Calculated properties

[DFT (PBEsol)] HfZrTi2O8 (space group Amm2) (remark: doubtful: the cell and its end members may not have kept one structure): enthalpy of mixing ΔH_mix from the Amm2 end members HfZr3O8 and HfTi3O8 = 43.61 meV/atom